First-principles data

Bi1 Ge1 Sb1 Te4 (R3m, #160), neutral interstitial germanium, 28-atom cell, from the pure elements by rVV10 -> E_f 1.7 eV
ordered In0.5Al1.5O3 (R3, #146) by r2SCAN (remark: doubtful: it includes the strain energy of another functional's geometry) -> formation enthalpy -2.9 eV atom⁻¹